Simulation summary

Q: What does r2SCAN shifted to the HSE06 gap give for La2MgNbO6 in R-3, #148?
A: The static refractive index n(0) is 2.24, the high-frequency dielectric constant is 5.00, the 589 nm refractive index is 2.37, the static electronic birefringence is 0.075, the birefringence value (Δn) at λ = 589 nm is 0.133 and the optical absorption edge at 1 μm⁻¹ (direct transitions only) is 2.05 eV.

Task: estimate the r2SCAN+rVV10 result for Nb2PtSe2S4 in C2/m, #12.
Answer: R at λ = 450 nm 36 %, R at λ = 550 nm 35 %, R at λ = 633 nm 33 % and R at λ = 650 nm 33 %